titanium(III) nitride, dilute O-for-N substitution by r²SCAN (remark: with a chemical potential of -2.92 eV for the replaced atom) → ΔH_sol (elemental solute reference) -4.61 eV